Relaxed structures from a DFT study of interstitial H near the interface of Al2O3 on In-terminated InAs(001)

They can include metastable forms and reference structures, such as a clean host or a free molecule. Learned potentials proposed many of the starting structures, and made any amorphous part.

A periodic cell (Al62As40H3In48O104, charge +1), relaxed in r2SCAN:
257
Lattice="12.2171 0 0 0 12.2171 0 -0.1269 -0.2775 28.9809" pbc="T T T"
O 10.088 9.994 0.014
In 2.723 0.118 0.333
In 11.914 9.016 0.422
In 6.198 2.952 0.55
In 8.925 6.079 0.49
In 6.278 8.685 0.468
In 9.088 11.798 0.549
H 11.27 2.017 1.318
As 1.42 4.186 1.434
As 4.4 7.3 1.639
As 4.436 1.459 1.827
As 1.4 10.562 1.751
As 10.609 7.376 1.992
As 7.344 10.54 1.982
As 7.508 4.566 2.099
As 10.409 1.127 2.22
In 2.936 8.94 3.191
In 2.881 2.935 3.324
In 12.183 5.778 3.256
In 9.031 8.984 3.361
In 5.854 12.098 3.443
In 8.971 2.954 3.528
In 5.864 6.015 3.476
In 0.014 11.96 3.53
As 1.458 7.386 4.773
As 7.454 1.342 4.949
As 1.466 1.393 4.933
As 4.372 4.418 4.928
As 10.662 4.385 4.919
As 7.487 7.513 4.916
As 4.392 10.443 4.856
As 10.573 10.462 4.929
In 5.938 2.892 6.449
In 9.056 5.951 6.368
In 12.12 8.882 6.373
In 5.991 9.027 6.444
In 2.954 12.016 6.422
In 9.041 12.025 6.436
In 12.12 2.856 6.479
In 2.917 5.971 6.473
As 7.526 4.426 7.9
As 10.575 7.418 7.942
As 1.398 10.48 7.884
As 4.461 1.324 7.964
As 10.554 1.349 7.951
As 1.403 4.411 7.979
As 4.507 7.468 7.961
As 7.508 10.538 7.984
In 2.998 9.052 9.428
In 12.096 12.009 9.424
In 2.938 2.868 9.474
In 9.03 2.909 9.457
In 6.028 5.92 9.494
In 12.051 5.876 9.512
In 9.049 8.968 9.458
In 6.014 12.083 9.536
As 1.477 7.447 10.837
As 1.38 1.339 10.966
As 7.537 1.43 11.035
As 4.508 4.342 10.988
As 7.555 7.443 11.017
As 10.588 10.506 10.952
As 4.457 10.575 11.029
As 10.536 4.35 11.078
In 0.015 8.981 12.348
In 2.946 5.928 12.392
In 6.002 8.992 12.502
In 9.092 12.073 12.471
In 2.943 -0.062 12.551
In 12.078 2.781 12.574
In 5.999 2.889 12.645
In 9.087 5.967 12.614
As 4.373 7.48 13.909
As 10.821 7.482 13.892
As 7.48 10.639 13.929
As 1.431 4.403 13.954
As 1.397 10.551 13.958
As 10.637 1.2 14.182
As 4.45 1.361 14.204
As 7.455 4.513 14.184
In 9.206 9.142 15.15
In 8.771 2.581 15.363
In 3.189 3.27 15.502
In 0.007 5.928 15.511
In 2.929 9.129 15.509
In 5.743 5.993 15.627
H 8.229 7.699 15.635
In 12.006 11.662 15.715
In 5.887 11.866 15.715
O 7.192 1.325 15.997
O 4.733 10.075 16.112
O 10.999 9.89 16.244
O 4.016 4.997 16.475
O 10.885 5.099 16.73
O 6.381 7.532 16.927
O 1.391 6.7 16.969
O 3.771 7.691 17.136
O 1.193 0.067 17.198
Al 5.16 8.754 17.211
O 8.298 9.8 17.249
O 2.398 2.608 17.319
O 8.934 2.666 17.408
Al 3.037 6.082 17.541
O 1.747 9.62 17.453
O 9.749 7.719 17.574
Al 7.956 8.056 17.567
Al 9.797 5.942 17.718
Al 7.257 1.353 17.766
O 11.466 1.775 17.774
O 8.146 5.336 17.794
Al 10.743 9.186 17.836
O 6.008 0.071 17.933
Al 0.936 1.678 17.904
Al 1.337 8.065 18.109
O 8.662 0.458 18.427
Al 1.858 11.136 18.361
Al 8.67 10.95 18.509
Al 8.213 3.781 18.555
O 5.706 9.621 18.6
Al 9.985 1.752 18.69
O 6.725 2.786 18.729
O 10.432 10.661 18.779
Al 2.95 3.135 18.939
O 2.626 4.877 18.921
O 12.006 8.456 18.894
O 3.423 11.466 18.916
Al 5.1 11.232 18.988
O 2.414 7.365 19.311
O 7.58 7.707 19.304
O 5.523 5.125 19.426
O 10.023 5.883 19.46
O 1.605 2.127 19.566
O 9.209 3.048 19.845
Al 6.384 6.508 19.878
O 8.042 10.23 19.944
O 0.785 11.524 19.851
Al 5.803 3.541 20.046
O 4.237 2.639 20.077
Al 11.193 11.518 20.126
Al 6.58 9.162 20.183
O 10.614 0.942 20.288
O 0.239 6.185 20.321
O 5.279 7.825 20.345
Al 1.959 5.718 20.383
O 11.554 3.399 20.471
Al 11.138 5.046 20.514
Al 11.651 7.829 20.549
Al 3.569 7.922 20.525
Al 9.073 6.63 20.807
O 5.555 10.79 20.76
O 9.907 8.172 20.934
Al 0.851 2.805 21.005
O 7.475 6.079 21.227
O 2.993 9.426 21.23
Al 10.101 2.404 21.343
Al 1.549 -0.059 21.376
Al 8.942 9.743 21.413
O 1.744 4.242 21.522
O 3.115 6.515 21.484
O 10.62 10.546 21.505
O 3.305 0.093 21.607
Al 4.244 1.645 21.627
O 6.7 3.586 21.579
O 5.945 1.088 21.655
O 10.128 5.545 21.854
O 7.369 8.816 21.919
Al 4.099 10.661 21.922
O 0.309 8.285 21.954
O 0.829 1.399 22.057
Al 6.614 11.736 22.224
O 8.783 1.681 22.335
O 8.292 11.171 22.344
O 0.864 10.942 22.442
Al 1.672 9.343 22.492
Al 7.091 2.177 22.603
Al 7.11 5.158 22.697
O 3.876 2.699 22.931
O 10.987 2.989 22.921
Al 4.063 6.421 22.94
O 5.309 5.18 22.999
Al 11.439 10.777 23.072
O 4.847 7.933 23.164
O 5.38 10.949 23.169
Al 1.537 4.614 23.291
Al 9.002 0.209 23.434
O 0.151 5.626 23.397
Al 6.562 8.169 23.37
O 10.874 0.227 23.489
O 8.485 4.352 23.497
Al 12.084 1.707 23.598
Al 10.448 4.976 23.561
O 3.033 10.415 23.591
O 7.184 0.59 23.799
Al 0.03 7.445 23.772
O 1.798 8.248 23.836
Al 4.829 3.737 23.907
O 2.869 5.593 24.019
O 7.264 6.636 23.954
O 1.156 3.129 24.143
O 6.392 2.866 24.205
O 11.508 9.395 24.165
O 10.488 6.75 24.276
Al 4.281 11.337 24.438
O 8.968 11.349 24.943
O 6.603 9.093 24.956
Al 2.7 9.194 25.045
O 4.517 0.705 25.067
Al 8.344 3.635 25.098
O 0.67 0.929 25.206
O 10.074 4.167 25.322
Al 6.54 1.288 25.353
O 4.508 4.502 25.542
Al 7.516 10.485 25.516
Al 1.417 2.495 25.738
Al 3.44 5.966 25.697
Al 7.348 6.413 25.741
O 0.371 7.534 25.677
O 3.583 7.768 25.763
O 4.246 10.169 25.765
O 8.235 2.032 25.926
Al 12.018 9.296 25.88
Al 10.485 6.936 26.005
O 1.472 10.173 25.995
O 7.276 4.64 26.142
Al 5.226 8.443 26.14
O 6.485 11.748 26.234
O 11.428 10.943 26.411
Al 0.718 11.809 26.382
O 5.851 6.861 26.506
O 8.776 7.114 26.483
Al 9.742 11.168 26.533
Al 4.138 1.387 26.648
O 5.684 2.246 26.746
O 2.774 2.352 26.752
O 0.311 3.298 26.816
Al 5.693 4.054 26.756
Al 10.955 4.073 26.809
O 10.751 8.476 26.936
O 8.445 9.974 26.921
O 2.324 5.664 27.04
O 11.403 5.755 27.081
Al 0.784 6.611 27.149
Al 5.143 10.971 27.106
Al 8.86 1.803 27.608
O 9.555 0.194 27.711
Al 9.092 8.561 27.746
O 5.53 9.384 27.704
O 4.076 -0.042 27.752
O 10.295 2.83 27.918
O 0.992 0.379 27.989
H 9.078 4.892 28.049
O 5.051 4.268 28.389
O 0.993 7.592 28.529
In 0.112 2.241 28.606
O 7.681 1.622 28.862
O 7.998 7.691 28.9
In 3.195 5.182 28.956

A periodic cell (Al62As40H3In48O104, charge -1), relaxed in r2SCAN:
257
Lattice="12.2171 0 0 0 12.2171 0 -0.1269 -0.2775 28.9809" pbc="T T T"
In 3.343 5.484 0.069
In 2.612 0.343 0.309
In 6.357 8.747 0.506
In 11.97 9.092 0.502
In 6.222 2.967 0.607
In 9.014 6.149 0.609
In 9.174 11.833 0.566
H 11.207 2.135 1.406
As 1.382 4.382 1.536
As 4.455 7.397 1.663
As 1.455 10.663 1.79
As 4.429 1.527 1.877
As 7.4 10.624 2.007
As 7.523 4.62 2.144
As 10.658 7.493 2.114
As 10.366 1.225 2.285
In 2.979 9.041 3.219
In 2.876 3.099 3.297
In 0.164 5.966 3.31
In 9.051 9.085 3.432
In 5.902 -0.006 3.451
In 5.877 6.085 3.501
In 0.022 12.064 3.517
In 8.983 3.045 3.613
As 1.492 1.497 4.929
As 10.725 4.527 4.908
As 1.516 7.573 4.911
As 4.448 10.545 4.881
As 7.46 1.437 5.029
As 4.386 4.502 4.979
As 7.506 7.579 4.957
As 10.602 10.576 4.983
In 9.098 6.016 6.377
In 12.136 9.018 6.443
In 2.968 12.114 6.406
In 12.126 2.946 6.456
In 5.933 2.984 6.494
In 2.946 6.058 6.515
In 6.008 9.102 6.464
In 9.057 12.115 6.47
As 7.552 4.507 7.931
As 1.432 10.599 7.935
As 4.462 1.396 7.999
As 10.582 1.439 7.977
As 1.414 4.477 7.999
As 4.538 7.548 8.011
As 10.588 7.5 7.975
As 7.527 10.607 8.017
In 3.01 9.127 9.444
In 12.108 12.1 9.45
In 6.016 -0.075 9.547
In 2.931 2.93 9.49
In 9.041 2.974 9.468
In 12.056 5.937 9.517
In 6.05 5.985 9.518
In 9.052 9.026 9.481
As 1.485 7.506 10.845
As 1.388 1.405 11.009
As 7.549 1.482 11.048
As 4.519 4.394 11.001
As 10.601 10.567 10.966
As 10.546 4.404 11.099
As 7.568 7.499 11.056
As 4.468 10.633 11.059
In 2.942 5.971 12.386
In 0.018 9.029 12.352
In 9.092 -0.102 12.477
In 5.997 9.035 12.518
In 2.94 -0.022 12.567
In 12.07 2.829 12.593
In 5.999 2.925 12.644
In 9.093 6.004 12.629
As 4.37 7.506 13.916
As 10.834 7.515 13.897
As 7.481 10.676 13.942
As 1.435 4.441 13.96
As 1.397 10.585 13.976
As 10.634 1.231 14.197
As 4.455 1.391 14.213
As 7.457 4.537 14.193
In 9.188 9.147 15.14
In 8.751 2.593 15.367
In 3.185 3.291 15.499
In -0.003 5.944 15.512
In 2.917 9.136 15.511
In 5.731 5.999 15.62
H 8.218 7.698 15.608
In 11.981 11.672 15.721
In 5.867 11.875 15.717
O 7.175 1.334 16.003
O 4.72 10.081 16.118
O 10.987 9.888 16.24
O 4.015 5.004 16.487
O 10.876 5.097 16.724
O 6.376 7.537 16.91
O 1.388 6.692 16.969
O 3.766 7.69 17.141
O 1.19 0.051 17.197
Al 5.152 8.752 17.208
O 8.295 9.785 17.248
O 2.39 2.599 17.302
O 8.93 2.655 17.411
O 1.739 9.606 17.459
Al 3.033 6.083 17.559
O 9.729 7.7 17.569
Al 7.941 8.047 17.574
Al 9.778 5.923 17.715
Al 7.245 1.339 17.768
O 11.455 1.747 17.753
O 8.13 5.311 17.782
Al 10.725 9.169 17.821
O 5.998 0.06 17.938
Al 0.929 1.665 17.886
Al 1.329 8.051 18.111
O 8.651 0.438 18.415
Al 1.851 11.123 18.363
Al 8.66 10.931 18.512
Al 8.197 3.763 18.558
O 5.708 9.613 18.594
Al 9.978 1.731 18.68
O 6.71 2.768 18.727
O 10.422 10.641 18.77
Al 2.94 3.112 18.931
O 2.617 4.853 18.914
O 11.985 8.426 18.873
O 3.417 11.46 18.905
Al 5.093 11.217 18.996
O 2.409 7.331 19.302
O 7.559 7.678 19.3
O 5.515 5.1 19.424
O 1.594 2.1 19.539
O 9.997 5.849 19.458
O 9.19 3.018 19.842
O 0.776 11.485 19.849
Al 6.37 6.482 19.892
O 8.035 10.193 19.937
Al 5.785 3.515 20.05
O 4.22 2.612 20.073
Al 11.184 11.485 20.123
Al 6.563 9.138 20.185
O 10.597 0.908 20.268
O 0.216 6.141 20.285
O 5.261 7.802 20.32
O 11.539 3.358 20.428
Al 1.937 5.678 20.381
Al 11.12 5.002 20.501
Al 11.629 7.787 20.52
Al 3.556 7.882 20.534
Al 9.06 6.578 20.829
O 5.544 10.76 20.759
O 9.89 8.124 20.934
Al 0.829 2.763 20.976
O 7.454 6.052 21.244
O 2.98 9.401 21.199
Al 10.075 2.361 21.333
Al 1.544 -0.114 21.38
Al 8.924 9.703 21.412
O 1.724 4.194 21.497
O 3.095 6.469 21.479
O 10.608 10.494 21.482
O 3.295 0.052 21.609
Al 4.219 1.617 21.636
O 6.689 3.561 21.57
O 5.919 1.063 21.65
O 10.106 5.478 21.846
O 0.319 8.241 21.894
O 7.355 8.777 21.918
Al 4.093 10.614 21.932
O 0.808 1.35 22.01
Al 6.602 11.722 22.241
O 8.756 1.64 22.314
O 8.277 11.137 22.328
O 0.856 10.888 22.443
Al 1.662 9.285 22.465
Al 7.07 2.156 22.605
Al 7.078 5.123 22.72
O 3.827 2.686 22.921
O 10.968 2.934 22.88
O 5.273 5.148 22.989
Al 4.022 6.391 22.957
O 4.829 7.905 23.102
Al 11.421 10.71 23.057
O 5.379 10.906 23.17
Al 1.518 4.547 23.277
O 0.138 5.572 23.331
Al 8.984 0.17 23.429
O 10.848 0.168 23.439
Al 6.537 8.135 23.375
O 8.457 4.304 23.508
Al 12.073 1.649 23.555
Al 10.445 4.916 23.558
O 3.051 10.341 23.57
Al 0.026 7.373 23.748
O 7.165 0.559 23.78
O 1.836 8.135 23.757
Al 4.785 3.712 23.918
O 2.844 5.515 24.023
O 7.223 6.597 23.974
O 1.1 3.078 24.118
O 11.506 9.276 24.087
O 6.332 2.823 24.173
O 10.481 6.674 24.263
Al 4.284 11.27 24.456
O 8.949 11.316 24.931
O 0.708 0.821 25.027
Al 2.72 9.083 24.985
O 6.578 9.063 24.951
O 4.501 0.648 25.055
Al 8.371 3.611 25.127
Al 6.518 1.263 25.338
O 10.101 4.13 25.307
O 4.533 4.517 25.547
Al 7.504 10.451 25.521
O 0.394 7.44 25.629
Al 1.391 2.376 25.695
Al 3.393 5.898 25.716
O 3.63 7.69 25.713
Al 7.338 6.376 25.773
Al 11.999 9.189 25.822
O 1.447 10.016 25.839
O 4.222 10.12 25.794
O 8.211 1.989 25.886
Al 10.471 6.828 26
O 7.277 4.599 26.153
Al 5.236 8.417 26.192
Al 0.758 11.657 26.155
O 6.469 11.713 26.214
O 11.419 10.87 26.253
O 8.778 7.05 26.49
Al 9.752 11.125 26.527
Al 4.129 1.361 26.635
O 2.818 2.397 26.608
O 5.898 6.867 26.593
O 5.673 2.227 26.707
O 0.263 3.094 26.794
Al 5.687 4.022 26.777
Al 10.978 3.968 26.821
O 10.752 8.395 26.871
O 8.453 9.924 26.894
O 2.319 5.659 27.09
O 11.429 5.669 27.064
Al 5.125 10.972 27.131
Al 0.767 6.586 27.162
O 1.204 0.159 27.643
Al 8.826 1.786 27.591
O 9.549 0.176 27.675
Al 9.141 8.54 27.726
O 5.544 9.39 27.729
O 4.132 -0.002 27.799
O 10.167 2.861 27.899
H 9.135 4.977 28.168
O 5.051 4.248 28.408
O 0.945 7.648 28.485
In 0.232 1.977 28.627
O 7.633 1.589 28.836
O 8.078 7.746 28.941
O 10.057 9.783 28.886

A periodic cell (Al62As40H3In48O104, charge +1), relaxed in r2SCAN:
257
Lattice="12.2171 0 0 0 12.2171 0 -0.1269 -0.2775 28.9809" pbc="T T T"
In 3.321 5.513 0.01
In 11.946 2.719 0.087
In 2.878 0.082 0.452
In 6.318 8.759 0.51
In 11.925 8.985 0.459
In 6.2 2.973 0.574
In 8.94 6.152 0.56
In 9.18 11.862 0.579
As 1.42 4.334 1.51
As 4.462 7.333 1.656
As 1.445 10.547 1.778
As 10.706 1.303 1.924
As 4.458 1.544 1.918
As 7.403 10.621 1.99
As 7.563 4.56 2.105
As 10.621 7.428 2.086
In 3.011 8.957 3.235
In 0.051 5.869 3.324
In 9.154 2.93 3.403
In 2.845 3.023 3.37
In 9.046 9.062 3.41
In 5.921 6.024 3.486
In 0.036 12.052 3.467
In 5.924 12.161 3.481
As 1.514 7.466 4.843
As 7.571 1.419 4.907
As 10.706 4.422 4.906
As 4.408 4.46 4.949
As 7.518 7.543 4.932
As 4.449 10.496 4.873
As 10.621 10.556 4.916
As 1.482 1.421 4.952
In 6.012 2.932 6.425
In 9.094 5.969 6.365
In 12.148 8.969 6.386
In 2.989 12.057 6.433
In 9.078 12.08 6.442
In 12.138 2.895 6.489
In 2.961 6.007 6.51
In 6.023 9.056 6.465
As 4.52 1.366 7.947
As 7.561 4.465 7.913
As 10.606 7.461 7.929
As 1.433 10.534 7.91
As 10.582 1.39 7.976
As 1.432 4.438 7.991
As 4.54 7.509 7.993
As 7.546 10.577 7.986
In 12.119 12.047 9.447
In 2.976 2.889 9.47
In 9.049 2.94 9.476
In 6.055 5.945 9.513
In 12.069 5.911 9.511
In 9.075 8.992 9.461
In 3.017 9.084 9.451
In 6.039 12.109 9.541
As 1.491 7.472 10.849
As 1.411 1.371 10.978
As 7.552 1.456 11.05
As 4.529 4.363 10.999
As 7.581 7.47 11.03
As 10.607 10.531 10.962
As 4.479 10.606 11.043
As 10.557 4.383 11.088
In 2.952 5.94 12.398
In 0.021 8.996 12.362
In 6.013 9.006 12.51
In 9.103 12.092 12.481
In 2.956 -0.043 12.57
In 12.092 2.802 12.581
In 9.095 5.981 12.634
In 6.007 2.904 12.663
As 4.375 7.494 13.913
As 10.827 7.497 13.907
As 7.485 10.657 13.936
As 1.437 4.418 13.969
As 1.403 10.566 13.972
As 10.645 1.218 14.194
As 4.454 1.379 14.227
As 7.456 4.527 14.207
In 9.196 9.146 15.157
In 8.768 2.586 15.381
In 3.178 3.278 15.53
In -0.004 5.928 15.525
In 2.921 9.129 15.521
In 5.714 5.994 15.64
H 8.214 7.706 15.635
In 11.997 11.661 15.724
In 5.883 11.865 15.724
O 7.192 1.321 16.011
O 4.726 10.077 16.122
O 10.987 9.892 16.258
O 3.999 4.998 16.517
O 10.856 5.101 16.728
O 6.369 7.529 16.936
O 1.374 6.688 16.989
O 3.758 7.69 17.134
O 1.17 0.054 17.224
Al 5.148 8.751 17.216
O 2.378 2.594 17.339
O 8.278 9.803 17.258
O 8.922 2.661 17.428
O 1.733 9.612 17.478
Al 3.019 6.085 17.589
O 9.729 7.719 17.583
Al 7.939 8.062 17.578
Al 9.779 5.941 17.73
Al 7.248 1.346 17.78
O 11.45 1.774 17.792
O 8.13 5.331 17.831
Al 10.731 9.18 17.844
O 6.002 0.062 17.946
Al 0.918 1.665 17.926
Al 1.321 8.054 18.123
O 8.651 0.453 18.45
Al 1.843 11.129 18.385
Al 8.653 10.944 18.524
Al 8.197 3.771 18.576
O 5.684 9.61 18.612
Al 9.972 1.746 18.707
O 6.71 2.777 18.744
O 10.416 10.65 18.794
O 11.987 8.437 18.905
O 3.409 11.47 18.928
Al 2.929 3.113 18.959
O 2.598 4.85 18.957
Al 5.086 11.225 18.997
O 2.417 7.331 19.301
O 7.559 7.701 19.312
O 5.493 5.116 19.435
O 10.027 5.893 19.471
O 1.588 2.102 19.594
O 9.198 3.043 19.865
Al 6.368 6.494 19.879
O 0.769 11.514 19.88
O 8.022 10.216 19.954
O 4.217 2.622 20.092
Al 5.777 3.531 20.052
Al 11.176 11.505 20.142
Al 6.559 9.148 20.193
O 10.604 0.931 20.307
O 0.229 6.16 20.339
Al 1.938 5.676 20.426
O 5.263 7.808 20.359
O 11.544 3.38 20.481
Al 11.122 5.025 20.521
Al 11.62 7.798 20.549
Al 3.552 7.897 20.528
Al 9.054 6.608 20.823
O 5.536 10.777 20.771
Al 0.834 2.783 21.032
O 9.881 8.153 20.954
O 7.453 6.06 21.231
O 2.969 9.405 21.222
Al 1.528 -0.07 21.409
Al 10.088 2.391 21.358
Al 8.918 9.725 21.424
O 3.092 6.5 21.497
O 10.595 10.532 21.516
O 3.284 0.071 21.626
Al 4.218 1.627 21.64
O 6.671 3.573 21.586
O 1.721 4.206 21.583
O 5.919 1.074 21.661
O 10.104 5.511 21.859
O 7.344 8.802 21.932
Al 4.078 10.637 21.927
O 0.276 8.266 21.95
O 0.833 1.395 22.113
Al 6.59 11.722 22.232
O 8.766 1.673 22.347
O 8.27 11.158 22.349
Al 1.644 9.313 22.48
O 0.843 10.92 22.466
Al 7.067 2.163 22.606
Al 7.076 5.14 22.702
O 3.826 2.674 22.947
O 10.982 2.972 22.931
O 5.272 5.162 23.012
Al 4.025 6.405 22.962
Al 11.412 10.75 23.082
O 4.817 7.917 23.188
O 5.36 10.929 23.178
Al 8.98 0.197 23.436
Al 1.5 4.56 23.362
O 0.124 5.59 23.395
Al 6.536 8.15 23.381
O 10.86 0.21 23.504
O 8.451 4.327 23.5
Al 12.066 1.695 23.64
Al 10.431 4.938 23.564
O 3.02 10.377 23.589
O 7.155 0.575 23.795
Al 0.013 7.402 23.766
O 1.796 8.191 23.799
Al 4.788 3.715 23.914
O 2.84 5.558 24.041
O 7.233 6.612 23.955
O 6.348 2.843 24.201
O 11.479 9.355 24.161
O 1.065 3.141 24.326
O 10.462 6.708 24.281
Al 4.259 11.304 24.448
O 8.957 11.342 24.94
Al 2.698 9.129 25.01
O 6.593 9.067 24.971
O 4.473 0.673 25.093
Al 8.31 3.609 25.098
O 0.651 0.879 25.231
Al 6.491 1.268 25.343
O 10.053 4.111 25.314
Al 7.513 10.464 25.517
O 4.47 4.457 25.559
Al 3.419 5.927 25.716
Al 7.319 6.393 25.744
O 0.376 7.491 25.658
O 3.563 7.728 25.773
O 4.226 10.133 25.773
O 8.172 2.005 25.913
Al 1.285 2.439 25.924
Al 11.989 9.222 25.872
O 1.453 10.088 25.931
Al 10.436 6.88 26.009
O 7.255 4.617 26.15
Al 5.208 8.412 26.156
O 6.468 11.725 26.216
Al 0.728 11.691 26.27
O 11.418 10.882 26.414
O 5.816 6.819 26.506
O 8.735 7.126 26.47
Al 9.737 11.191 26.532
Al 4.103 1.36 26.677
O 5.639 2.233 26.744
Al 5.668 4.041 26.769
Al 10.878 4.024 26.832
O 2.679 2.218 26.867
O 10.749 8.405 26.943
O 8.455 9.988 26.924
O 11.406 5.69 27.038
O 0.12 3.061 27.074
O 2.296 5.615 27.05
Al 0.763 6.577 27.139
Al 5.143 10.943 27.1
Al 8.743 1.797 27.607
O 9.587 0.253 27.676
Al 9.11 8.581 27.747
O 5.532 9.362 27.709
O 4.095 -0.075 27.787
O 0.994 0.06 28.002
O 9.983 3.012 27.991
H 9.087 5.147 28.036
O 5.029 4.263 28.403
O 0.973 7.558 28.52
H 0.323 11.774 28.493
O 7.579 1.509 28.854
O 8.034 7.767 28.936
O 10.037 9.779 28.948
